Simulation summary

Ag2CuLiCl4 (I-42m, No. 121)
functional: HSE06
calculated energy gap: 2.74 eV

In2AuBa8 (C2/m, No. 12)
functional: HSE06
calculated energy gap: 0.00 eV

Cu3InSe4 (I-42m), (100) surface, 11.2 Å film
functional: HSE06
calculated energy gap: 0.00 eV

Au2Pd2Lu (C2/m, No. 12)
functional: PBEsol
calculated energy gap: 0.00 eV

CoMoTaTi(110) (F-43m, No. 216), 4.3 Å film
functional: PBEsol
calculated energy gap: 0.00 eV

Al5Pt2Ta (Fmmm, No. 69)
functional: MS0
calculated energy gap: 0.00 eV

TaW (R3)
functional: SG4
calculated energy gap: 0.00 eV

PbSnS2 (P21/c)
functional: r2SCAN+rVV10
calculated energy gap: 1.31 eV
experiment: PbSnS2 (Pnma): optical gap = 1.05 eV

SrAu2AgZn2 (P-3m1)
functional: HISS+SOC
calculated energy gap: 0.00 eV

double perovskite TaAlCa2O6(010), 5.4 Å film
functional: PBEsol
calculated energy gap: 3.36 eV

AlRbPH (P63mc, No. 186)
functional: HSE06
calculated energy gap: 2.97 eV

SnAuSb2(100) (Cmmm, No. 65), 5.9 Å film
functional: r2SCAN
calculated energy gap: 0.00 eV

Cs2TeCl4Br2(100) (I4/mmm, No. 139), 15.1 Å film
functional: HSEsol
calculated energy gap: 3.18 eV

WMoSTe3 (Pm)
functional: rev-vdW-DF2
calculated energy gap: 0.62 eV

RhTa2 (I4/mcm, No. 140)
functional: r2SCAN
calculated energy gap: 0.00 eV

MgSbSe2I (C2/m, No. 12)
functional: HSE06
calculated energy gap: 1.93 eV